Crystal; Space group; Functional; Remark; Result
CrSnV3Te8; R3m; r²SCAN+rVV10; -; "logarithmic derivative of the magnetic moment with respect to volume 0.45; bulk modulus −V(∂P/∂V) 43.8 GPa"
LaYGa4; I-4m2; r2SCAN; -; bulk modulus B 78 GPa
Sr3Au4; R-3; r2SCAN; -; "imaginary dielectric function ε2 (interband only) at 0.5 eV 49; imaginary dielectric function ε2 (interband only) at 0.75 eV 32; imaginary dielectric function ε2 (interband only) at 1 eV 20; imaginary dielectric function ε2 (interband only) at 1.25 eV 17; imaginary dielectric function ε2 (interband only) at 1.5 eV 13; imaginary dielectric function ε2 (interband only) at 2 eV 12"
tetragonal TiPd9In2; P4/mmm, No. 123; r2SCAN; metallic, and in good metals electrons carry most of the heat; "ratio of bulk to shear moduli (K/G) 3.06; longitudinal wave speed cL 4.71 km/s; shear wave velocity 2.25 km/s; Debye-averaged speed of sound 2.53 km/s; T_Debye 301 K; minimum phonon thermal conductivity 0.82 W m-1 K-1"